Simulation summary

* amorphous oxide with a metal composition of In:Ga:Zn = 2:1:3, O atom (bonded to 2 In and 2 Zn; 3.59 Å from the defect) at interstitial H (charge +1; as a hydroxyl; nearest metals Zn at 2.4 Å, Ga at 2.4 Å, In at 2.4 Å, Zn at 2.6 Å and In at 2.7 Å): LAK on r2SCAN geometries (remark: such values missed their lab check; a learned potential made the glass; includes a lasting rearrangement of the glass) ¹⁷O C_Q 5.82 MHz
* 2-atom Sn nanocluster on the Si(100)-(2×1) surface whose dimer atoms are each terminated by one H, lowest total energy among the structures sampled, no cluster-surface reaction: PBEsol (remark: the same calculation in r2SCAN+rVV10 missed its lab check; the intact adatom is only metastable; rests on an intact structure that is metastable against reacting with the surface; the flat form isn't level) −E$_{form}$ per atom of the adsorbed cluster, relative to isolated adatoms (positive = stable) 0.59 eV, detachment energy of one atom to an isolated adatom 1.18 eV
* pristine (111) facet of Pt, ordered monolayer of the alcohol C12H26O (R-OH → RO* + ½ H2, R = dodecyl), molecular coverage 3.75 nm⁻², 1 per periodic cell: optB88-vdW on rev-vdW-DF2 geometries (remark: not checked against measurements; noisy by about 0.05 eV) bare-surface work function Φ$_{0}$ 6.00 eV
* baddeleyite (zirconium dioxide), substitutional Y on the Zr site complexed with substitutional Cl on the O site (Y$_{\mathrm{Zr}}$–Cl$_{\mathrm{O}}$), charge +1, spin 1/2, on the O site with 3 Zr at a mean 2.09 Å, about C1 symmetry, nucleus: Zr with 6 O at 2.04 to 2.23 Å and 1 Cl at 2.57 Å, 4.92 Å from the atom with the most spin: DD-PBE0 on HSE06 geometries (remark: this charge is never the stable one; the isotropic part lacks core polarization) ⁹¹Zr anisotropic hyperfine coupling constant b (A∥ = a + 2b) -3.56 MHz
* the second intermediate in the aqueous cleavage of the Si-N bond of Si(NH2)3-NH2 (a cluster model of silicon nitride) by acid hydrolysis with H3O⁺, 1 further explicit water, etchant at 1 mol/L, associative path; at this point: adduct: B3LYP-D4/C-PCM Si-N bond distance (bond to the leaving group) 1.981 Å, d(Si–O) of the new bond 1.676 Å, angle between the newly bound group and the leaving group at the reaction center 92 degrees
* amorphous In-Ga-Zn oxide (In:Ga:Zn = 1:3:6), H atom (neighbours Ga at 1.56 Å (which has 3 O), Zn at 1.98 Å (4 O); nearest O at 2.17 and 2.59 Å) at an O vacancy holding one H (charge 0; as H on metal; the missing O was bonded to 1 In, 2 Ga and 1 Zn; nearest metals Zn at 1.7 Å, Ga at 1.9 Å, Ga at 2.3 Å, In at 2.7 Å and Ga at 3.2 Å): HSE06 on r2SCAN geometries (remark: not checked against measurements; a learned potential made the glass; it may ionize in a larger cell; this form is never the stable one in HSE06) isotropic part of the ¹H hyperfine tensor 9.7 MHz, principal ¹H hyperfine coupling constant of least magnitude 7.9 MHz, principal value of A(¹H) with the second-largest magnitude 9.3 MHz, largest-magnitude principal value of the ¹H hyperfine tensor 12.0 MHz
* Ge (germanium), interstitial Ti (Ti$_{\mathrm{i}}$), at the measured lattice, charge +2, spin 1, about C3v symmetry, nucleus: Ge with 4 Ge at 2.44 to 2.45 Å, 6.18 Å from the atom with the most spin, mean of 3 alike: r2SCAN on HSE06 geometries (remark: a mean over unlike nuclei or directions) N↑ − N↓ in the atom's Voronoi cell 0.002 electrons
* Si$_{0.5}$Ge$_{0.5}$(100)-(2 × 1) with singly H-capped dimer atoms and 13.1 × 10¹⁴ cm⁻² of added O, recoil ejection of SiO2(OH)2 from the surface, kick along the outward normal to the group SiO2(OH)2 as a whole with ligands that it shared with its neighbours, which has 1 O-Ge and 1 O-Si bonds to the surface and whose Si lies 1.80 Å below the highest atom, 1.22 nm² cell at 0 K, one trajectory after a recoil of 12.43 eV, the departing fragment being the kicked atoms with any ligands that hung on them, less any that have broken away: r2SCAN molecular dynamics (remark: may be off, as the trajectory didn't conserve energy well) Δz(t = 184.32 fs) of the outgoing fragment 3.51 Å